Simulation summary

Formula  Space group  Case  Functional  Remark  Result
TaW2MoS8  P-6m2  -  DFT (PBEsol)  -  density of electronic states g(E) within roughly 0.4 eV on either side of the Fermi level 0.174 states/eV per atom
Be3S2Te2Zn(11-20) slab  R3m, rhombohedral  9.6 Å film  DFT (r2SCAN)  -  VBM depth below vacuum 5.60 eV
ZrTa2C3  P-3m1  (10-10) surface, 5.5 Å film  DFT (PBE)  doubtful: it includes the strain energy of another functional's geometry  surface energy 3.75 J/m²
LiGa3  Pm-3m  (111) surface, 4.6 Å film  vdW-DF-cx  doubtful  density of electronic states g(E) within roughly 0.2 eV on either side of the Fermi level 0.379 states/eV per atom
YCl3  C2/m  sheet, 2 layers  r2SCAN+D3(BJ)  -  energy of cleavage 0.16 J/m²
Si3CGe2  I-4m2  (100) surface, 5.4 Å film  rev-vdW-DF2  doubtful: it includes the strain energy of another functional's geometry  surface energy 1.19 J/m²
Ge3Pd2Pt4  Amm2, orthorhombic  -  DFT (PBEsol)  doubtful: it includes the strain energy of another functional's geometry  mixing energy relative to Pt2Ge and Pd2Ge in the P-62m structure -31.43 meV/atom
Li2GaAlO4  C2221  Ti substituting for Al, 25% Ti  LAK  doubtful  net μ_spin per cell 1 μ_B